DFT results

Pt3W2ReHf6 in Cmmm, No. 65 was studied in SCAN (remark: doubtful: it includes the strain energy of another functional's geometry), where its energy of mixing from Hf2RePt and Hf2WPt in the P4/mmm structure equals 0.417 meV/atom.